{"compound": "FeCoP", "space_group": "Pnma", "method": "r2SCAN", "C44 [GPa]": 125, "C55 [GPa]": 100, "C66 [GPa]": 137}
{"compound": "Co2GaAl", "space_group": "P4/mmm", "method": "r2SCAN", "C11 [GPa]": 353, "C12 [GPa]": 72.9, "C13 [GPa]": 122, "C33 [GPa]": 249, "C44 [GPa]": 142, "C66 [GPa]": 102}
{"compound": "Nd2TeO6", "space_group": "P2_12_12_1", "method": "r2SCAN", "C11 [GPa]": 214, "C12 [GPa]": 95.3, "C13 [GPa]": 103, "C22 [GPa]": 199, "C23 [GPa]": 80.8, "C33 [GPa]": 193}
{"compound": "Mg3MnSe4", "space_group": "Pmn21", "method": "r²SCAN+rVV10", "C44 [GPa]": 14.4, "C55 [GPa]": 14.5, "C66 [GPa]": 15.4}
{"compound": "Ba3Cu2O5", "space_group": "Immm", "method": "r2SCAN", "C44 [GPa]": 53.5, "C55 [GPa]": 35.9, "C66 [GPa]": 49.1}
{"compound": "CaCu2Ge2", "space_group": "I4/mmm", "method": "r2SCAN", "C11 [GPa]": 166, "C12 [GPa]": 26.1, "C13 [GPa]": 63.2, "C33 [GPa]": 159, "C44 [GPa]": 44.9, "C66 [GPa]": 32.6}
{"compound": "Nb2FeSi2", "space_group": "Immm", "method": "r2SCAN", "C11 [GPa]": 287, "C12 [GPa]": 141, "C13 [GPa]": 129, "C22 [GPa]": 321, "C23 [GPa]": 130, "C33 [GPa]": 401}
{"compound": "EuAl2S4", "space_group": "Cccm", "method": "r2SCAN", "C11 [GPa]": 132, "C12 [GPa]": 21.4, "C13 [GPa]": 21.7, "C22 [GPa]": 63.7, "C23 [GPa]": 20.3, "C33 [GPa]": 67.1}